DFT results

* Mg6Sn2Si (Immm): r2SCAN + spin-orbit coupling (remark: The undoped crystal's own electrons and holes change the coefficient by 10 μV/K or more up to 10¹⁸ per cm³ at 300 K, up to 10¹⁹ at 600 K and up to 10²⁰ at 900 K, and the second set's often at heavier doping and lower temperature too. Those values, of which some even have their sign reversed, hang on the gap, and on giving electrons and holes the same relaxation time. r2SCAN usually makes a gap too narrow. HSE06 gives these bands a gap of 0.26 eV) intrinsic Seebeck coefficient along the c axis at 300 K -219 μV K⁻¹, intrinsic Seebeck coefficient along the c axis at 600 K -187 μV K⁻¹, intrinsic Seebeck coefficient along the c axis at 900 K -148 μV K⁻¹
* Hg2CdTe2S (Cmc21): HSE06 + spin-orbit coupling intrinsic Seebeck coefficient along the c axis at 300 K -717 μV K⁻¹, intrinsic Seebeck coefficient along the c axis at 600 K -348 μV K⁻¹, intrinsic Seebeck coefficient along the c axis at 900 K -232 μV K⁻¹
* Zn2Cd2NaP3 (R-3m, no. 166): r2SCAN u_rms of P along c at 298 K 0.128 Å, rms vibrational amplitude of phosphorus in a direction perpendicular to c at 298 K 0.098 Å
* beta-barium tetraborate, holes: HSE06 + spin-orbit coupling S (600 K, doping 1e+18 cm⁻³) 778 μV K⁻¹, S (600 K, doping 1e+19 cm⁻³) 580 μV K⁻¹, S (600 K, doping 1e+20 cm⁻³) 381 μV K⁻¹, S (600 K, doping 1e+21 cm⁻³) 179 μV K⁻¹